Task: estimate the RPBE result for Pd at the Σ5 (310)[001] symmetric tilt grain boundary in fcc Cu (one solute atom per 0.81 nm²) (remark: the same calculation in r2SCAN missed its lab check).
Answer: segregation energy from a substitutional site in bulk Cu (negative if bound) (most stable site) -0.34 eV